- PNbS₄ (I-4): PBEsol compression modulus 13 GPa
- AuHgPbAs₂ (Cm): PBEsol+D3 electronic density of states near the Fermi level (within about 0.2 eV) 0.330 states/eV per atom
- Nb₂CN (Pmm2): PBE volume 11.2 Å³ per atom
- La₅Co₃Ga₂ (I2₁3): PBE lattice parameter along the a axis 9.764 Å